Experimentally, WOCl4 (I4) has a formation enthalpy of -1.19 eV/atom (tetragonal). According to HSE06+D3, WOCl$_{4}$ (tungsten(VI) oxytetrachloride) (space group I4) (remark: D3 may have made this false) has an E$_{form}$ of -1.25 eV atom⁻¹. Measurements on Pt2Si (I4/mmm) find a = 3.933, c = 5.91 Å (tetragonal). At the r²SCANh level, tetragonal diplatinum silicide shows an a-axis length of 3.944 Å and a unit-cell edge length c of 5.895 Å.